Computed values

Task: estimate the GGA-PBEsol result for RbSc13Ti6S32 [P2/m].
Answer: magnetic moment 0.00 μB per atom